Simulation summary

formula; space group; method; average distance d_avg from As to the 14 nearest atoms [Å]
Ba4SbAsH2; Imma, No. 74; HSE06; 3.697